{"compound": "KRhSeS", "space_group": "C2/m, no. 12", "method": "HSE", "calculated band-gap energy [eV]": 2.0}
{"compound": "Rb2KNb3O9", "space_group": "P3m1", "method": "HSE", "calculated band-gap energy [eV]": 4.1}